First-principles data

r2SCAN meta-GGA gives amorphous Zn53Ga35Hf12 oxide (remark: a learned potential made the glass) a static dielectric constant of 12.793.
r2SCAN meta-GGA gives amorphous Hf59Al34Ti7 oxide (remark: a learned potential made the glass) a static dielectric constant of 16.643.
r2SCAN meta-GGA gives silicon zinc titanium oxide glass (Zn/(Si+Zn+Ti) = 0.2, Ti/(Si+Zn+Ti) = 0.06) (remark: a learned potential made the glass) a static dielectric constant of 5.531.
r2SCAN meta-GGA gives hafnium yttrium aluminum oxide glass (Y/(Hf+Y+Al) = 0.3, Al/(Hf+Y+Al) = 0.13) (remark: a learned potential made the glass) a static dielectric constant of 17.898.
r2SCAN meta-GGA predicts that Si–Te–Se glass (31 at.% Si, 5 at.% Te and 64 at.% Se) (remark: a learned potential made the glass) has a static dielectric constant of 6.018.
r2SCAN meta-GGA gives SiCaON glass (33.6 at.% Si, 9.5 at.% Ca, 17.1 at.% O and 39.8 at.% N) (remark: a learned potential made the glass) a static dielectric constant of 9.377.
r2SCAN meta-GGA gives Ge–Si–Te glass (7 at.% Ge, 40 at.% Si and 53 at.% Te) (remark: a learned potential made the glass) a static dielectric constant of 11.583.
r2SCAN meta-GGA predicts that As–Se–S glass (25 at.% As, 70 at.% Se and 5 at.% S) (remark: a learned potential made the glass) has a static dielectric constant of 10.070.